Calculated properties

Formula, Space group, Case, Functional, Result
NbPd2Au2, C2/m, -, r²SCAN, "ε″ (interband, 3 eV) 28; ε″ (interband, 5 eV) 6.5"
Sc2Rh5Sn, Pbam, -, r²SCAN, volume per atom 15.6 Å³/atom
ThCo5, P6/mmm, -, r²SCAN, "unscreened free-carrier plasma energy ħω_p 3.49 eV; minimum principal-axis bare plasma energy ħω_p,min 3.21 eV; lowest plasmon excitation energy 9.36 eV; −Re(ε)/Im(ε) at a wavelength of 633 nm 0.11; solar absorptance of an opaque sample 36 %; luminous transmittance of a 10 nm thick film 16 %"
NaCaMnO4, Cmcm, -, r2SCAN+U, Na-site Vzz -1.34 ×10²¹ V/m²; asymmetry parameter of the electric field gradient at Na 0.53; modulus of the sodium nuclear quadrupole coupling e²Qq/h 3.38 MHz; highest pure quadrupole resonance frequency of sodium 1.77 MHz; Ca-site Vzz 1.41 ×10²¹ V/m²; asymmetry parameter of the electric field gradient at Ca 0.08
MgHf3Zn4, Pmmm, -, r²SCAN, g(EF) 0.51 per eV per atom
blödite-type Na2Cd(SO4)2·4H2O, -, -, r²SCAN, nearest-neighbour bond length d(H–O) 0.98 angstrom; nearest-neighbour bond length d(S–O) 1.47 angstrom; nearest-neighbour bond length d(Cd–O) 2.27 angstrom; nearest-neighbour bond length d(Na–O) 2.35 angstrom
MoCoB, Pnma, -, r²SCAN, E_form -0.38 eV per atom
Sr3Mg2Au3Sn, Amm2, 119Sn Mössbauer spectrum, r²SCAN, Sn Mössbauer shift δ (w.r.t. CaSnO3 or SnO2) 2.07 mm/s; ΔEQ(Sn) 0.74 mm/s; Sn-site Vzz -7.99 ×10²¹ V/m²; asymmetry parameter of the electric field gradient at Sn 0.85
ordered Rb1.5K0.5TlF3, C2/m, -, r²SCAN, electron effective mass me* at 4° from the (001) normal 0.48 m0; electron mass 4° off the a-axis 0.71 m0; conduction-band effective mass along b 0.72 m0
PdAg12Au3, P4/mmm, -, r²SCAN, mean Bader charge on palladium atoms -0.22 e; mean Bader charge on silver atoms 0.11 e; mean Bader charge on gold atoms -0.35 e
CuAu6Ga2, C2/m, -, r²SCAN, ⟨ε2^inter⟩ (800–2500 nm) 39
Sc2Cr3Si4, P4_12_12, -, r²SCAN, g(EF) 0.20 per eV per atom